First-principles data

Crystal & System & Functional & Remark & Ground-state Bader charge of Ru [e] & Ru Bader charge (core-hole state, incl. hole charge) [e] \\
\hline
0.25 ML O(hcp)/Ru(0001)-(2×2) & surface Ru atom (bonded to 9 Ru, and to Cl of the adsorbate; 1.2 Å below the adsorbate-free surface's top heavy atom; one of 2 alike) beside intact adsorbed InCl3, θ = 0.99 nm⁻² & r²SCAN on r²SCAN+rVV10 geometries & partly dissociated, with a bond stretched by over 18%; at best metastable, as a reacted form is lower & 0.15 & -0.16 \\